Computed values

Q: What does HSE06 give for the (110) surface of Fe3Co2Ni3 (P4mm, no. 99) (6.9 Å thick film)?
A: The density of electronic states g(E) within roughly 0.2 eV on either side of the Fermi level is 0.280 states/eV per atom, the spin polarization near the Fermi level is -23.73 % and the maximum local spin moment is 3.327 μB.

Task: estimate the HISS result for the (001) surface of Rb (I4/mmm, no. 139) (16.0 Å thick film) (remark: doubtful).
Answer: density of electronic states g(E) within roughly 0.2 eV on either side of the Fermi level 0.993 states/eV per atom

Task: estimate the SCAN+rVV10 result for the (100) surface of NiAuSn2 (Pmmn) (7.7 Å film).
Answer: density of electronic states g(E) within roughly 0.2 eV on either side of the Fermi level 0.516 states/eV per atom

Q: What does r2SCAN give for the (010) surface of AuAg3 (C2/m, no. 12) (8.6 Å thick film)?
A: The density of electronic states g(E) within roughly 0.2 eV on either side of the Fermi level is 0.288 states/eV per atom.

Q: What does r2SCAN give for RuIr (I41/amd, no. 141)?
A: The density of electronic states g(E) within roughly 0.2 eV on either side of the Fermi level is 0.895 states/eV per atom and the average Fermi velocity is 6.654 10⁵ m/s.

Task: estimate the HISS result for the (100) surface of TaFePt2 (I4/mmm, no. 139) (7.7 Å thick film).
Answer: density of electronic states g(E) within roughly 0.2 eV on either side of the Fermi level 0.398 states/eV per atom, spin polarization near the Fermi level -30.91 % and maximum local spin moment 3.657 μB

Task: estimate the r²SCAN+rVV10 result for the (11-20) surface of Ni3Ag3Sn2 (R-3m, no. 166) (8.7 Å thick film).
Answer: density of electronic states g(E) within roughly 0.2 eV on either side of the Fermi level 0.479 states/eV per atom

Task: estimate the r2SCAN result for the (110) surface of Hf4CuZn3 (P4/mmm, no. 123) (11.4 Å thick film).
Answer: density of electronic states g(E) within roughly 0.2 eV on either side of the Fermi level 0.886 states/eV per atom

Q: What does PBEsol give for Ta8Cr (I4/mmm, no. 139)?
A: The density of electronic states g(E) within roughly 0.2 eV on either side of the Fermi level is 1.260 states/eV per atom, the arithmetic mean of the Voigt and Reuss shear moduli is 68.77 GPa, the Young's modulus (Voigt–Reuss–Hill average) is 186.1 GPa, the elastic constant C11 is 306.2 GPa, the elastic constant C12 is 162.0 GPa and the elastic constant C13 is 163.2 GPa.

Q: What does PBEsol give for RuCu5 (C2/m, no. 12)?
A: The density of electronic states g(E) within roughly 0.2 eV on either side of the Fermi level is 0.485 states/eV per atom, the arithmetic mean of the Voigt and Reuss shear moduli is 68.01 GPa, the Young's modulus (Voigt–Reuss–Hill average) is 182.4 GPa, the Poisson's ratio (Hill) is 0.341, the longitudinal wave speed c_L in a polycrystal is 5.351 km s⁻¹ and the polycrystalline shear wave velocity is 2.627 km s⁻¹.

Task: estimate the r2SCAN result for the (010) surface of Sc3AsTe (P21/m, no. 11) (7.9 Å thick film).
Answer: density of electronic states g(E) within roughly 0.2 eV on either side of the Fermi level 0.862 states/eV per atom

Task: estimate the PBEsol result for Ti4CoZn3 (P4/mmm, no. 123).
Answer: density of electronic states g(E) within roughly 0.2 eV on either side of the Fermi level 0.746 states/eV per atom, arithmetic mean of the Voigt and Reuss shear moduli 31.74 GPa, Young's modulus (Voigt–Reuss–Hill average) 88.51 GPa, elastic constant C11 178.7 GPa, elastic constant C12 118.9 GPa and elastic constant C13 129.5 GPa

Task: estimate the BEEF-vdW result for the (110) surface of ScHfIrCo (F-43m, no. 216) (6.7 Å thick film).
Answer: density of electronic states g(E) within roughly 0.2 eV on either side of the Fermi level 0.750 states/eV per atom, spin polarization near the Fermi level -7.23 % and maximum local spin moment 0.501 μB

Q: What does HSE06 give for Y6AlSb2 (P-62m)?
A: The density of electronic states g(E) within roughly 0.2 eV on either side of the Fermi level is 0.816 states/eV per atom.

Task: estimate the HSE06 result for the (110) surface of Ti4WCo3 (P4/mmm) (10.7 Å film).
Answer: density of electronic states g(E) within roughly 0.2 eV on either side of the Fermi level 0.490 states/eV per atom

Task: estimate the r2SCAN result for Fe8Ga (I4/mmm, no. 139).
Answer: density of electronic states g(E) within roughly 0.2 eV on either side of the Fermi level 0.552 states/eV per atom, spin polarization near the Fermi level -45.47 % and maximum local spin moment 2.764 μB

Task: estimate the optB88-vdW result for the (110) surface of Zr4NbZn5 (P4/mmm, no. 123) (9.5 Å thick film).
Answer: density of electronic states g(E) within roughly 0.2 eV on either side of the Fermi level 0.843 states/eV per atom

Q: What does r2SCAN give for the (100) surface of UFe2Si2 (I4/mmm, no. 139) (3.9 Å thick film) (remark: doubtful)?
A: The density of electronic states g(E) within roughly 0.2 eV on either side of the Fermi level is 0.500 states/eV per atom, the spin polarization near the Fermi level is -33.71 % and the maximum local spin moment is 2.156 μB.

Task: estimate the r²SCAN+SOC result for NbW8 (I4/mmm).
Answer: density of electronic states g(E) within roughly 0.2 eV on either side of the Fermi level 0.364 states/eV per atom

Task: estimate the HSE06 result for the (001) surface of LaAu6 (C2/c, no. 15) (8.9 Å thick film).
Answer: density of electronic states g(E) within roughly 0.2 eV on either side of the Fermi level 0.224 states/eV per atom

Task: estimate the HISS+SOC result for a (110) film of YSi2 (≈8 Å thick, Y → Sc substitution at the outermost Y sites).
Answer: density of electronic states g(E) within roughly 0.2 eV on either side of the Fermi level 0.332 states/eV per atom

Q: What does BEEF-vdW give for a (10-10) film of Sc3IrGa2Al3 (about 12 Å thick (on the ordered crystal's own axes), with Sn for the outermost Ga) (remark: doubtful: the average over energy may be far from the value at the Fermi level itself, and can even change the other way)?
A: The density of electronic states g(E) within roughly 0.2 eV on either side of the Fermi level is 0.688 states/eV per atom.

Q: What does HSE12s give for HfAu4Ga (Cmmm, no. 65)?
A: The density of electronic states g(E) within roughly 0.2 eV on either side of the Fermi level is 0.184 states/eV per atom.

Q: What does PBEsol give for the (100) surface of Ta4Nb5 (I4/mmm, no. 139) (4.9 Å thick film) (remark: doubtful)?
A: The density of electronic states g(E) within roughly 0.2 eV on either side of the Fermi level is 0.692 states/eV per atom.